| Compound | Case | Functional | Remark | Minimum removal energy over the sites sampled, any ligands coming from the surface [eV] |
|---|---|---|---|---|
| initially bare InP(110), after adsorbing 12.2 F per nm² | removal of one surface atom as In(g), 1.47 nm² cell | RPBE//r2SCAN+rVV10 | not checked against measurements; a rebuilt layer, which a real surface needn't reach; an upper bound | 3.81 |
| initially bare RuAl(110), after adsorbing 12.0 F per nm² | removal of one surface atom as Ru(g), 1.00 nm² cell | rev-vdW-DF2//r2SCAN+rVV10 | not checked against measurements; a rebuilt layer, which a real surface needn't reach; an upper bound; r2SCAN+rVV10's magnetism here may be an artefact | 8.02 |
| bare Pt(110) | removal of one surface atom as Pt(g), 0.87 nm² cell | r2SCAN+rVV10 | not checked against measurements; an upper bound; its electronic state is in doubt; r2SCAN+rVV10's magnetism here may be an artefact | 6.12 |
| W(110) surface carrying 21.2 adsorbed hydrogen atoms per nm², with no termination before adsorption | removal of one surface atom as W(g), surface unit cell of 0.85 nm² | RPBE//r2SCAN+rVV10 | not checked against measurements; an upper bound | 8.15 |
| SnO2(110) (rutile, fluorinated, initial terminal F: 4.7 nm⁻², initial bridging F: 4.7 nm⁻², HF adsorbed: 1.6 nm⁻²) | removal of one surface atom as SnF4(g), surface unit cell of 1.29 nm² | RPBE//r2SCAN+rVV10 | not checked against measurements; an upper bound; sensitive to the slab's thickness | 1.49 |
| initially clean amorphous InGaZnO4 with 1.7 O atoms per nm² each replaced by 2 F | removal of one surface atom as GaF3(g), surface unit cell of 1.16 nm² | HSE06//r2SCAN+rVV10 | not checked against measurements; an upper bound; one patch of a glass that a learned potential made | 4.25 |
| H-terminated Si(111) surface, one H atop each top Si atom, after F substitution of 7.8 H nm⁻² | removal of one surface atom as SiF2(g), surface unit cell of 1.15 nm² | HSE06//r2SCAN+rVV10 | not checked against measurements; an upper bound | 5.09 |
| hydroxylated cubic bixbyite Y2O3(111) (initial bridging OH density 3.1 nm⁻²) at an adsorbed HF coverage of 3.1 nm⁻² | removal of one surface atom as YF3(g), surface unit cell of 1.94 nm² | rev-vdW-DF2//r2SCAN+rVV10 | not checked against measurements; a rebuilt layer, which a real surface needn't reach; an upper bound | 6.53 |
| Si0.5Ge0.5(100)-(2×1) with one Cl per dimer atom, after F substitution of 3.3 Cl per nm² | removal of one surface atom as SiF(g), surface unit cell of 1.23 nm² | RPBE//r2SCAN+rVV10 | not checked against measurements; an upper bound; one random arrangement of the alloy | 4.22 |
| Ni(111) surface carrying 4.8 adsorbed hydrogen atoms per nm², with no termination before adsorption | removal of one surface atom as Ni(g), surface unit cell of 0.62 nm² | rev-vdW-DF2//r2SCAN+rVV10 | not checked against measurements; an upper bound; its electronic state is in doubt | 5.93 |
| initially bare amorphous Al2O3, after adsorbing 14.4 HF per nm² | removal of one surface atom as H2O(g), 1.11 nm² cell | r2SCAN+rVV10 | not checked against measurements; a rebuilt layer, which a real surface needn't reach; an upper bound; one patch of a glass that a learned potential made; the slab may be too thin | 0.92 |
| rearranged fluorinated monoclinic HfO2(-111) with surface F, after 2-for-1 replacement of oxygen by fluorine (2.3 O replaced per nm²) | removal of one surface atom as HfF4(g), surface unit cell of 1.31 nm² | r2SCAN+rVV10 | not checked against measurements; a rebuilt layer, which a real surface needn't reach; an upper bound | 2.98 |
| initially bare Mo(100), after adsorbing 7.6 S per nm² | removal of one surface atom as Mo(g), 0.79 nm² cell | RPBE//r2SCAN+rVV10 | not checked against measurements; an upper bound; r2SCAN+rVV10's magnetism here may be an artefact | 5.48 |
| fluorinated wurtzite ZnO(0001), with 5.6 bridging F per nm², after replacing 3.7 O per nm² by 2 F each | removal of one surface atom as ZnF2(g), 1.08 nm² cell | RPBE//r2SCAN+rVV10 | not checked against measurements; an upper bound; the polar slab has an unscreened field | 1.92 |
| (010)-oriented NiSi (Pnma axes, b shortest) with 10.6 hydrogen atoms per square nanometer adsorbed on its previously bare surface | removal of one surface atom as Ni(g), surface unit cell of 1.13 nm² | r2SCAN+rVV10 | not checked against measurements; a rebuilt layer, which a real surface needn't reach; an upper bound; the starting surface has a lower form | 5.70 |
| initially bare m-ZrO2(-111) after adsorption of 3.0 HBr/nm² | removal of one surface atom as H2O(g), surface unit cell of 1.33 nm² | RPBE//r2SCAN+rVV10 | not checked against measurements; a rebuilt layer, which a real surface needn't reach; an upper bound | 0.72 |